With CCSD(T)//ωB97X-D3(BJ), we obtain for the ligand redistribution AlH₂Cl(g) + SiH₄(g) → AlH₃(g) + SiH₃Cl(g) (remark: not checked against measurements) a reaction enthalpy at 298 K of 79.0 kJ/mol.
With r2SCAN meta-GGA, we obtain for an O atom (bonded to 2 In and 2 Zn at 2.00 to 2.52 Å) in amorphous In-Ga-Zn-O (In:Ga:Zn = 5:1:6) (melt-quench model no. 6, without defects) (remark: such values missed their lab check; a learned potential made the glass) a quadrupole coupling C_Q of ¹⁷O of 6.41 MHz and a field-gradient asymmetry η of 0.06.
With r²SCAN with half a core hole, we obtain for an O atom (neighbours Ga at 1.82 Å (which has 3 O), Zn at 1.97 Å (4 O), In at 2.26 Å (6 O); 1.74 Å from the defect) at an O vacancy (charge 0; the missing O was bonded to 1 In, 1 Ga and 1 Zn; nearest metals Ga at 1.4 Å, Zn at 2.0 Å, In at 2.0 Å, In at 3.3 Å and Zn at 3.4 Å) in amorphous In-Ga-Zn-O (In:Ga:Zn = 2:3:1) (spectral broadening 1 eV, measured ZnO peak used as the energy calibration standard) (remark: not checked against measurements; a learned potential made the glass) a peak cross-section of the O K-edge absorption (1st of 5 peaks) of 0.88 Mb, a peak cross-section of the O K-edge absorption (2nd of 5 peaks) of 0.86 Mb, a peak cross-section of the O K-edge absorption (3rd of 5 peaks) of 0.94 Mb, a peak cross-section of the O K-edge absorption (4th of 5 peaks) of 0.74 Mb and a peak cross-section of the O K-edge absorption (5th of 5 peaks) of 0.47 Mb.
Calculations on NH₂* on I-precovered Mo(110), 6.2 I nm⁻² (A = 1.12 nm²) with rev-vdW-DF2 yield a shortest bond from adsorbate N to surface Mo of 2.13 Å and a N-H bond length within the adsorbate of 1.03 Å.
With transition-state theory on HSE06-D3(BJ)//r²SCAN+rVV10, we obtain for the reaction O-H* + SiMe2Cl2 → O-SiMe2Cl* + HCl (first ligand exchange) on SiO₂ (amorphous, OH coverage 4.1 nm⁻²) (simulation cell of area 1.45 nm²) (remark: r2SCAN+rVV10 missed its lab check on barriers; one patch of a glass that a learned potential made) a log10 of the rate constant of crossing the barrier in s⁻¹ (from the adsorbed state, 400 °C) of 0.8.
With HSE06 hybrid DFT, we obtain for a Ca-for-Zr substitution in monoclinic zirconia in #14 (charge -1, spin 1/2, about C1 symmetry, nucleus: Ca with 7 O at 2.21 to 2.42 Å, part of the defect, 2.28 Å from the atom with the most spin) (remark: this charge is never the stable one) a quadrupole coupling eQVzz/h of ⁴³Ca of -1.57 MHz, a field-gradient asymmetry η of 0.52, a net spin on the atom (in its Voronoi cell) of -0.003 electrons, a net s spin on the atom (in its PAW sphere) of -0.001 electrons and a net d spin on the atom (in its PAW sphere) of -0.002 electrons.
With HSE06 hybrid DFT, we obtain for the complex formed by a Zn-for-Ga substitution and the Ga vacancy in wurtzite gallium nitride in #186 (charge -1, spin 3/2, about C1 symmetry, nucleus: Ga with 4 N at 1.93 to 1.95 Å, 5.16 Å from the atom with the most spin) (remark: the sign means little, as η is near 1) a quadrupole coupling eQVzz/h of ⁶⁹Ga of -8.70 MHz and a field-gradient asymmetry η of 0.93.
Calculations on H* on Ni-terminated delta-Ni₂Si(100), axes b < a < c, pre-covered by 5.7 CO*/nm² (A = 1.05 nm²) with rev-vdW-DF2 yield a shortest bond from adsorbate H to surface Ni of 1.62 Å and a shortest bond from adsorbate H to surface Si of 1.70 Å.